First-principles data

## gas-phase bond fission of SnHI$_2$ yielding SnHI + I
PBE0-D3(BJ)//ωB97X-D3(BJ) results
remark: not checked against measurements
bond strength (BDE, 0 K): 1.50 eV